DFT results

* K4IrH6 (space group Im-3m): r²SCAN ħω_p 2.07 eV, rms electron group velocity at EF 4.12 ×10⁵ m/s, electrical resistivity times electron MFP 48.9 ×10⁻¹⁶ Ω m²
* tetragonal La8SnBi5 (space group I-4): r2SCAN+rVV10 ħω_p 1.31 eV, rms electron group velocity at EF 1.92 ×10⁵ m/s, electrical resistivity times electron MFP 59.8 ×10⁻¹⁶ Ω m², lowest free-carrier plasma energy 1.28 eV, largest intraband plasma frequency 1.33 eV, ρ0λ along the best axis 58.9 ×10⁻¹⁶ Ω m²